DFT results

perovskite SrZrO3 (1 V_Sr + 2 H_i, 8-f.u. supercell), cell relaxed to zero stress, most favorable configuration found, in space group Pm, pseudocubic coordinate system with a ≤ b ≤ c | PBEsol (remark: not checked against measurements; includes local shifts around the defects) | average a-axis polar displacement of zirconium atoms 0.058 angstrom | average polar displacement of Zr along b 0.000 angstrom | site-averaged Zr polar displacement δ_c 0.016 angstrom